DFT results

fifth transition state in the aqueous cleavage of the Si-N bond of Si(NH2)2F-NHSiH3 (a cluster model of silicon nitride) by acid hydrolysis with H3O⁺, 2 further explicit waters, etchant at 1 mol/L, associative path; at this point: Si-N breaks by B3LYP-D4/C-PCM => r(Si–N_leaving) 2.931 angstrom, magnitude of the imaginary frequency ν‡ 49 cm⁻¹
third transition state in the aqueous cleavage of the Si-N bond of SiF3-N(SiH3)2 (a cluster model of silicon nitride) by two HF, 3 further explicit waters, etchant at 1 mol/L, its parts already together, associative path; at this point: Si-O forms by B3LYP-D4/C-PCM => r(Si–N_leaving) 1.957 angstrom, magnitude of the imaginary frequency ν‡ 77 cm⁻¹, forming Si–O bond distance 3.026 angstrom, attack angle relative to the bond to the leaving group 85 degrees
second intermediate formed during Si–N scission of the Si3N4 model cluster Si(NH2)F2-N(SiH3)2 by HF2⁻ in water, 3 further explicit waters, etchant at 1 mol/L, associative path; at this point: adduct by B3LYP-D4/C-PCM => r(Si–N_leaving) 1.728 angstrom
the fourth intermediate in the aqueous cleavage of the Si-N bond of Si(NH2)2-NH in the ring Si(NH2)2NH(SiH2NH) (a cluster model of silicon nitride) by acid hydrolysis with H3O⁺, 3 further explicit waters, etchant at 1 mol/L, associative path; at this point: adduct by B3LYP-D4/C-PCM => r(Si–N_leaving) 2.087 angstrom, new-bond length d(Si–O) 1.650 angstrom, angle subtended at the central atom by the added group and the leaving group 94 degrees
fourth transition state in the aqueous cleavage of the Si-N bond of Si(NHSiH3)2(NH2)-NH2 (a cluster model of silicon nitride) by acid hydrolysis with H3O⁺, 3 further explicit waters, etchant at 1 mol/L, associative path; at this point: Si-N breaks by B3LYP-D4/C-PCM => r(Si–N_leaving) 2.664 angstrom, magnitude of the imaginary frequency ν‡ 87 cm⁻¹
third transition state in the aqueous cleavage of the Si-N bond of Si(NH2)3-NHSi(NH2)3 (a cluster model of silicon nitride) by F⁻, 3 further explicit waters, etchant at 1 mol/L, associative path; at this point: Si-N breaks by B3LYP-D4/C-PCM => r(Si–N_leaving) 2.793 angstrom, magnitude of the imaginary frequency ν‡ 74 cm⁻¹
fourth transition state in the aqueous cleavage of the Si-N bond of Si(CH3)(NH2)2-NHSiH3 (a cluster model of SiCN) by acid hydrolysis with H3O⁺, 3 further explicit waters, etchant at 1 mol/L, associative path; at this point: Si-N breaks by B3LYP-D4/C-PCM => r(Si–N_leaving) 2.623 angstrom, magnitude of the imaginary frequency ν‡ 79 cm⁻¹
reactant complex of the gas-phase ligand exchange Si(CH3)3(N(CH3)2) + AlCl3 → SiCl(CH3)3 + Al(N(CH3)2)Cl2, singlet state by ωB97X-D3(BJ) => distance between the Si and N atoms whose bond is broken in the reaction 1.84 angstrom, Mayer bond index of the Si-N bond that the reaction cleaves 0.79, distance between the Al and Cl atoms whose bond is broken in the reaction 2.12 angstrom, Mayer bond index of the Al-Cl bond that the reaction cleaves 1.10, Si–Cl distance (bond formed in the reaction) 3.66 angstrom, Si-Cl Mayer bond order (bond formed by the reaction) 0.03
first intermediate formed when water, aided by NH3, cleaves the Si-N bond of the silicon nitride model cluster Si(NH2)2(OH)-NHSiH3 in aqueous solution, 3 further explicit waters, etchant at 1 mol/L, associative path; at this point: adduct by B3LYP-D4/C-PCM => r(Si–N_leaving) 1.761 angstrom
third intermediate in the aqueous cleavage of the Si-N bond of SiF3-N(SiH3)2 (a cluster model of silicon nitride) by HCl, 3 further explicit waters, etchant at 1 mol/L, its parts already together, associative path; at this point: adduct by B3LYP-D4/C-PCM => r(Si–N_leaving) 2.021 angstrom, new-bond length d(Si–O) 1.644 angstrom, angle subtended at the central atom by the added group and the leaving group 91 degrees
fourth intermediate in the aqueous cleavage of the Si-N bond of Si(NH2)2F-NHSiH3 (a cluster model of silicon nitride) by HF, 2 further explicit waters, etchant at 1 mol/L, associative path; at this point: adduct by B3LYP-D4/C-PCM => r(Si–N_leaving) 1.989 angstrom, new-bond length d(Si–O) 1.729 angstrom, angle subtended at the central atom by the added group and the leaving group 92 degrees
third transition state in the aqueous cleavage of the Si-N bond of SiH(NH2)2-NHSiH3 (a cluster model of hydrogen-rich nitride or polysilazane) by H3PO4, 3 further explicit waters, etchant at 1 mol/L, associative path; at this point: Si-O forms and H transfer by B3LYP-D4/C-PCM => r(Si–N_leaving) 1.783 angstrom, magnitude of the imaginary frequency ν‡ 726 cm⁻¹, forming Si–O bond distance 1.902 angstrom, attack angle relative to the bond to the leaving group 176 degrees